Calculated properties

crystal	space group	system	theory	result
GeSSe	-	free-standing 2D crystal	hybrid DFT (HSE06)	electron affinity 5.41 eV
MgRuP2	R3m	at a pressure of 2 GPa	PET-OMAD-S (machine-learned potential)	volume 19.7 Å³ per atom